First-principles data

| Compound | Space group | Case | Theory | Result |
|---|---|---|---|---|
| orthorhombic MnFeO₂(OH) | Pnma, #62 | - | r²SCAN+U+rVV10 | calculated band gap 1.17 eV |
| rhombohedral PrCuO₃ | R-3c, #167 | - | r²SCAN+U | density 7.38 g/cm³; energy above competing phases 24 meV/atom |
| monoclinic AgFe₂SnC₂O₄F₁₂ | C2/m, #12 | - | HSE06 | calculated least direct gap 3.41 eV |
| orthorhombic BaFe₂S₄ | Cccm, #66 | (011) face | r²SCAN | surface energy 0.27 J/m2 |
| L10 NiPd | P4/mmm | (100) surface | PBEsol | work function 4.89 eV |
| BePN2 | C2/m | - | r²SCAN | bulk modulus 192 GPa |
| orthorhombic BaTi₃Ga₅ | Pmm2, #25 | - | r²SCAN | formation energy -0.48 eV/atom |
| Ti2Mn3Co | P63/mmc | - | r²SCAN | volume 14.2 Å³/atom |
| hexagonal Ti₂MoFe₆ | P-62m, #189 | - | r²SCAN | largest atomic moment 2.63 μB; magnetisation 1.25 T; size of the spin polarisation at Fermi level 17 % |
| Ni3GeS5 | P212121 | - | r²SCAN+rVV10 | density 5.03 g/cm³; energy above competing phases 76 meV/atom; cohesive energy 4.20 eV/atom |
| tetragonal VFe₄Si₂ | P4₂/mnm, #136 | - | r²SCAN | density 6.38 g/cm³; energy above competing phases 190 meV/atom; cohesive energy 4.79 eV/atom; states at Fermi level 0.61 per eV per atom |
| Pb4S3F2 | R-3m | - | r²SCAN+rVV10 | magnetic moment 0.00 μB/atom |
| tetragonal Mn₃Sb₂ | P4₂/mcm, #132 | - | r²SCAN | magnetic moment 0.00 μB/atom |
| Mn4As2HBr | P-4m2 | - | r²SCAN | formation energy -0.33 eV/atom |
| triclinic Cs₂NiFeO₄ | P-1, #2 | - | r²SCAN+U | density 5.03 g/cm³; energy above competing phases 37 meV/atom |
| trigonal Na₂FeAlMo₂O₁₀ | P3m1, #156 | - | r²SCAN+U | bulk modulus 76 GPa |